{"compound": "InAl₂P₃", "space_group": "P3m1", "system": "(0001)-plane biaxial strain: -1.2%", "method": "PBEsol", "unit-cell parameter a [Å]": 3.914, "length of lattice vector c [Å]": 9.786, "ρ_calc [g/cc]": 3.348, "average nearest-neighbor distance ⟨d_NN⟩ [Å]": 2.383, "minimum first-shell distance around Al [Å]": 2.349, "distance from Al to its farthest first-shell neighbor [Å]": 2.385}
{"compound": "chalcopyrite magnesium silicon nitride", "method": "PBEsol", "unit-cell parameter a [Å]": 4.610, "length of lattice vector c [Å]": 7.989, "ρ_calc [g/cc]": 3.145, "average nearest-neighbor distance ⟨d_NN⟩ [Å]": 1.840, "observed": "MgSiN2 (Pna21): density = 3.12 g/cm³ (X-ray density, X-ray powder diffraction)"}
{"compound": "SnGeO4", "space_group": "Cmmm", "system": "-1.5% uniaxial strain along [010]", "method": "PBE", "unit-cell parameter a [Å]": 6.512, "cell length b [Å]": 6.545, "length of lattice vector c [Å]": 3.102, "ρ_calc [g/cc]": 6.414, "average nearest-neighbor distance ⟨d_NN⟩ [Å]": 1.947, "minimum first-shell distance around O [Å]": 1.902}
{"compound": "SiGe", "space_group": "Cm", "system": "(001)-plane biaxial strain: -1.6%", "method": "PBE", "unit-cell parameter a [Å]": 20.69, "cell length b [Å]": 3.908, "length of lattice vector c [Å]": 6.758, "ρ_calc [g/cc]": 3.886, "average nearest-neighbor distance ⟨d_NN⟩ [Å]": 2.390, "minimum first-shell distance around Si [Å]": 2.359}